Q: What does LDA give for orthorhombic Pd4ZnCuAl2 (Cmmm, No. 65) (remark: doubtful: it includes the strain energy of another functional's geometry)?
A: The ΔE_mix vs. I4/mmm Pd2CuAl and I4/mmm Pd2ZnAl is 1.565 meV/atom.